Computed values

Crystal  Method  Unit-cell parameter a [Å]  measured
A15 Mo3Ga  BLYP  5.032  a = 4.943 Å (β-W type)